When the (11-20) surface of HfZrPd4In2 in P-6m2 (11.2 Å film) is calculated with PBEsol, the work function is 4.4 eV.
When a (0001)-oriented CuAg8 surface in #148 (thickness t = 20.8 Å) is calculated with HSE06, the work function is 4.2 eV.
When a (101)-oriented Co5Si surface in #123 (thickness t = 9.9 Å) is calculated with HSE06 (remark: doubtful: the cells may be in different spin or electronic states, so their differences needn't come from the stated change), the work function is 4.2 eV.
When a (010)-oriented CuGe2As3 surface in #44 (thickness t = 5.9 Å) is calculated with r²SCAN+SOC, the work function is 5.0 eV.
When a (100)-oriented Zn2WTi5 surface in #139 (thickness t = 6.8 Å) is calculated with HSE06, the work function is 4.4 eV.
We ran PBEsol on a slab cut parallel to the (100) plane of V5TaC4 (approximately 12 Å thick, indexed in the ordered unit cell, with W on the outermost V sites) and found that its work function is 4.5 eV.
We ran r2SCAN on a (001)-oriented Ta2TiGe3Si3 surface in #5 (thickness t = 6.7 Å) and found that its work function is 4.3 eV.
When a (100)-oriented SnIn2TeO8 surface in #65 (thickness t = 10.0 Å) is calculated with r²SCAN+D3(BJ)-ATM, the work function is 7.4 eV.
When a slab cut parallel to the (110) plane of InTa3 (~7 Å thick) is calculated with PBEsol, the work function is 4.8 eV.
We ran PBEsol on Bi substituting for S (site 2 of 2) in a sheet of Sn3S5Se (1 in 20) (remark: doubtful) and found that its work function is 5.5 eV.
When a slab cut parallel to the (001) plane of Cu5Ag4 (t_film ≈ 12 Å, surface ∥ parent {531}_cubic, outermost Ag → Pt) is calculated with HSE03, the work function is 4.8 eV.
When a (100)-oriented Pt4La4Sr surface in #87 (thickness t = 19.1 Å) is calculated with HSE06, the work function is 2.9 eV.
We ran BEEF-vdW on a (110)-oriented PtMo2Ti3 surface in #123 (thickness t = 8.9 Å) and found that its work function is 4.5 eV.
When a (110)-oriented Al4NiSc surface in #11 (thickness t = 11.4 Å) is calculated with HSE06, the work function is 4.1 eV.
We ran r2SCAN on a slab cut parallel to the (0001) plane of Zn6CuZr2 (with a thickness of about 11 Å, orientation given in the ordered crystal's own axes) and found that its work function is 4.5 eV.
We ran BLYP on a (100)-oriented Al2CuPd6 surface in #69 (thickness t = 6.0 Å) and found that its work function is 4.3 eV.
When a (100)-oriented Co2EuP2 surface in #139 (thickness t = 7.6 Å) is calculated with PBEsol, the work function is 4.0 eV.
We ran r2SCAN on a (001)-oriented AlAu4 surface in #198 (thickness t = 10.4 Å) and found that its work function is 4.8 eV.
We ran r2SCAN on a slab cut parallel to the (100) plane of NiCuO2 (approximately 7 Å thick, indexed in the ordered unit cell, with Ag on the outermost Cu sites) (remark: doubtful) and found that its work function is 6.1 eV.
When a (101)-oriented CuAg4La5 surface in #123 (thickness t = 3.6 Å) is calculated with PBEsol, the work function is 3.3 eV.
When a slab cut parallel to the (010) plane of Hf4O (~14 Å thick) is calculated with PBEsol, the work function is 3.5 eV.
When a (101)-oriented Mn4V5Ti surface in #123 (thickness t = 11.2 Å) is calculated with HSEsol, the work function is 4.0 eV.
We ran EV93 on a (100)-oriented GaIn3Sc2N6 surface in #12 (thickness t = 4.8 Å) (remark: doubtful) and found that its work function is 3.4 eV.
When the (110) surface of Ti2ZnGe3 in Amm2 (7.7 Å film) is calculated with LDA, the work function is 4.3 eV.